DFT results

crystal	symmetry	system	method	electron affinity [eV]
orthorhombic SiSn(100) surface	Pmna	H-passivated thin film, t = 6.3 Å	r²SCAN+rVV10	3.55